Task: estimate the r2SCAN+D3(BJ) result for ordered Si₀.₇₅Ge₀.₂₅S (Cm) (remark: doubtful: the gap is so narrow that the bands may be inverted).
Answer: mh* (harmonic average over directions) 0.229 m₀

Q: What does WC give for Cl3 In1 K1 (R3)?
A: The mh* (harmonic average over directions) is 1.305 m₀.

Q: What does r2SCAN+D3(BJ) give for As1 La1 O1 Zn1 (R3̄m)?
A: The mh* (harmonic average over directions) is 0.363 m₀.

Q: What does r2SCAN meta-GGA give for Cl3 Ga1 Rb1 (C2/m)?
A: The mh* (harmonic average over directions) is 2.702 m₀.

Q: What does r2SCAN+D3(BJ) give for ordered Mg₀.₂₅Cd₀.₇₅S₀.₅Se₀.₅ (Fmm2)?
A: The mh* (harmonic average over directions) is 0.416 m₀.

Task: estimate the DFT-LDA result for ordered Mg₀.₅Cd₀.₅Se₀.₅S₀.₅ (Cc).
Answer: mh* (harmonic average over directions) 0.393 m₀

Task: estimate the r2SCAN meta-GGA result for ordered Cd₀.₅Zn₀.₅S₀.₂₅Te₀.₂₅Se₀.₅ (Amm2).
Answer: mh* (harmonic average over directions) 0.260 m₀, max. Γ phonon freq. (computed cell) 268.6 cm-1 and E_mix (ref. Cd₂Zn₂STe₃ and Cd₂Zn₂SSe₃, both Amm2) 14.87 meV per atom

Task: estimate the DFT-LDA result for Ca1 O4 Zn3 (R3̄m) (remark: doubtful).
Answer: mh* (harmonic average over directions) 0.877 m₀

Q: What does r2SCAN meta-GGA give for Ag1 Ga2 Li1 S4 (I4̄) (remark: doubtful)?
A: The mh* (harmonic average over directions) is 1.794 m₀.

Task: estimate the DFT (PBEsol) result for As2 Ge1 Mg2 P2 Pb1 (C2).
Answer: mh* (harmonic average over directions) 0.170 m₀, VRH shear modulus G 23.15 GPa, E_VRH 60.87 GPa, max. Γ phonon freq. (computed cell) 356.7 cm-1, E_mix (ref. MgGePAs and MgPbPAs, both I212121) 3.003 meV per atom and Poisson's ratio (Voigt–Reuss–Hill average) 0.315

Q: What does DFT (PBEsol) give for K1 S3 Sn1 (P1̄)?
A: The mh* (harmonic average over directions) is 1.617 m₀, the VRH shear modulus G is 8.37 GPa, the E_VRH is 21.69 GPa, the Poisson's ratio (Voigt–Reuss–Hill average) is 0.296 and the longitudinal sound velocity vl (polycrystalline) is 3.051 km/s.

Q: What does N12 give for Al2 As1 Cu1 S2 (I4̄m2)?
A: The mh* (harmonic average over directions) is 0.528 m₀, the VRH shear modulus G is 37.89 GPa, the E_VRH is 98.56 GPa, the c11 is 150.1 GPa and the c12 is 36.55 GPa.

Task: estimate the DFT (PBEsol) result for Bi1 Cs2 Mg2 P1 (P4mm).
Answer: mh* (harmonic average over directions) 0.502 m₀, VRH shear modulus G 14.30 GPa, E_VRH 34.40 GPa, c11 51.11 GPa and c12 6.12 GPa

Q: What does revTPSS give for Ca2 Cl6 Pb1 (C2/m)?
A: The mh* (harmonic average over directions) is 1.846 m₀.

Q: What does mTASK give for ordered RbAuSe₀.₅S₁.₅ (Amm2) (remark: doubtful)?
A: The mh* (harmonic average over directions) is 1.128 m₀.

Task: estimate the optPBE-vdW result for Ba4 Bi4 In1 Tl3 (Cm).
Answer: mh* (harmonic average over directions) 0.501 m₀